Calculated properties

- wurtzite aluminum nitride (P6₃mc, #186), substitutional B on the Al site paired with the N self-interstitial, charge 0, spin 1/2, about Cs symmetry, nucleus: Al with 5 N at 1.92 to 2.07 Å, 2.07 Å from the atom with the most spin: r²SCAN on HSE06 geometries e²qQ/h of ²⁷Al 2.11 MHz, N↑ − N↓ in the atom's Voronoi cell -0.004 electrons
- α-alumina (R-3c, #167), substitutional F on the O site paired with substitutional Zr on the Al site, charge +1, spin 1/2, about C1 symmetry, nucleus: Al with 5 O at 1.76 to 2.00 Å, 2.9 Å from the atom with the most spin: DD-PBE0 on HSE06 geometries e²qQ/h of ²⁷Al 5.48 MHz, N↑ − N↓ in the atom's Voronoi cell 0.033 electrons
- 3C-silicon carbide, substitutional Al on the Si site paired with substitutional Al on the Si site, 3C polytype, charge -1, spin 1/2, about C2v symmetry, nucleus: Al with 4 C at 1.96 to 2.01 Å, part of the defect, 2.01 Å from the atom with the most spin, mean of 2 alike: r²SCAN on HSE06 geometries e²qQ/h of ²⁷Al 7.53 MHz, N↑ − N↓ in the atom's Voronoi cell 0.027 electrons
- monoclinic zirconia (P2₁/c, #14), substitutional Al on the Zr site paired with substitutional F on the O site, charge +1, spin 1/2, on the O site with 3 Zr at a mean 2.09 Å, about C1 symmetry, nucleus: Al with 5 O at 1.85 to 1.98 Å, part of the defect, 2.93 Å from the atom with the most spin: DD-PBE0 on HSE06 geometries (remark: a lower, rearranged state exists) e²qQ/h of ²⁷Al 10.1 MHz, N↑ − N↓ in the atom's Voronoi cell -0.004 electrons